Pb2BiNbO6 [P4/mmm] by LDA => DOS within ~0.2 eV of EF 0.197 states/eV per atom
AuAg3In4 [P3m1] by RPBE => DOS within ~0.2 eV of EF 0.314 states/eV per atom
NbWS4, freestanding sheet, +3.6% biaxial strain in its plane by PBE => DOS within ~0.2 eV of EF 0.403 states/eV per atom, energy difference ΔE with respect to the unstrained lattice 35.36 meV atom⁻¹, average in-plane stress (tensile positive) 4.917 N/m
NbSeS, freestanding sheet by GFN1-xTB (tight binding) => DOS within ~0.2 eV of EF 1.536 states/eV per atom, mean 2D Young's modulus 38.35 N/m
Ti2CO2 [I4/mmm] by rVV10 => DOS within ~0.2 eV of EF 0.143 states/eV per atom
RuFeCTe [Pmn21] by PBEsol (remark: not the ground state) => DOS within ~0.2 eV of EF 0.914 states/eV per atom, spin polarization P close to the Fermi level -36.08 %, largest on-site spin moment 1.178 μ_B
IrCu2 [P-3m1] by LDA (VWN) => DOS within ~0.2 eV of EF 0.732 states/eV per atom, mean Fermi velocity ⟨vF⟩ 4.098 10⁵ m/s
Co2PdNi [Cmmm] by PBEsol => DOS within ~0.2 eV of EF 1.141 states/eV per atom, mean Fermi velocity ⟨vF⟩ 3.124 10⁵ m/s, spin polarization P close to the Fermi level -74.62 %, largest on-site spin moment 1.751 μ_B, direction-averaged Drude plasma frequency 6.709 eV, directionally averaged resistivity–mean free path product 5.955 10⁻¹⁶ Ω m²
Ti2NbVSi4 [Pmmm] by PBE => DOS within ~0.2 eV of EF 0.592 states/eV per atom
Fe [Im-3m], +0.8% biaxial strain in the (001) plane by WC => DOS within ~0.2 eV of EF 0.927 states/eV per atom, mean Fermi velocity ⟨vF⟩ 4.377 10⁵ m/s, spin polarization P close to the Fermi level 39.53 %, largest on-site spin moment 2.048 μ_B [observed: unstrained Fe (bcc, Im-3m): ordered moment = 2.2 μB (for Fe, 0 K, neutron diffraction)]
SrAl2SnO6 [P4/mmm], at 8 GPa by LDA => DOS within ~0.2 eV of EF 0.177 states/eV per atom
Ba2TaSnO6 [P4/mmm] by LDA (remark: doubtful) => DOS within ~0.2 eV of EF 0.084 states/eV per atom
Hf2Ag [I4/mmm], on the lattice of Hf2Cu by LDA => DOS within ~0.2 eV of EF 0.391 states/eV per atom, mean Fermi velocity ⟨vF⟩ 4.960 10⁵ m/s
SnGeN2 [R-3m] by PBE => DOS within ~0.2 eV of EF 0.282 states/eV per atom, mean Fermi velocity ⟨vF⟩ 5.004 10⁵ m/s, stiffness matrix element C11 214.1 GPa, stiffness matrix element C12 91.53 GPa, stiffness matrix element C13 75.40 GPa, stiffness matrix element C33 239.2 GPa
Fe4Co5Ni [P4/mmm], -1.5% uniaxial strain along [100] by r²SCAN => DOS within ~0.2 eV of EF 0.508 states/eV per atom, spin polarization P close to the Fermi level -46.21 %, largest on-site spin moment 2.988 μ_B, energy difference ΔE with respect to the unstrained lattice 1.825 meV atom⁻¹, uniaxial tensile stress (negative in compression) -2.851 GPa
HfTi3N4 [Pm-3m] by vdW-DF-C09 => DOS within ~0.2 eV of EF 0.408 states/eV per atom